{"formula": "amorphous AlOF", "case": "ligand transfer F* + In(CH3)3 → CH3* + InF(CH3)2, which hands CH3 to a top Al atom (originally bonded to 4 F and 2 O), 1.39 nm² supercell", "xc": "RPBE//r2SCAN+rVV10", "remark": "not checked against measurements; one site of one small amorphous model; the starting site has a lower form", "most strongly bound state energy found, relative to the isolated reactants [eV]": -1.01, "ΔE_rxn from the most strongly bound state found to the separated products [eV]": 2.18}
{"formula": "amorphous InGaZnO4", "case": "12 O atoms (those within 4 Å of the defect) at an O vacancy (charge +2; the missing O was bonded to 1 In, 1 Ga and 2 Zn; nearest metals Zn at 1.9 Å, Ga at 2.0 Å, Zn at 2.4 Å, In at 2.5 Å and Ga at 3.2 Å)", "xc": "r2SCAN", "remark": "not checked against measurements; a learned potential made the glass; without the cell's charged background, about 0.2 eV higher per unit of positive charge", "site-averaged initial-state O 1s CLBE shift relative to the same sites without the defect [eV]": 0.11}